DFT results

A free-standing 2D crystal of CdI2-type hafnium disulfide (4 layers) was studied in optB88-vdW, where its harmonic mean of the directional hole effective masses equals 2.329 m₀.
NaLiMgMn3O8 (space group R3m) was studied in DFT (PBE) (remark: doubtful), where its harmonic mean of the directional hole effective masses equals 8.341 m₀.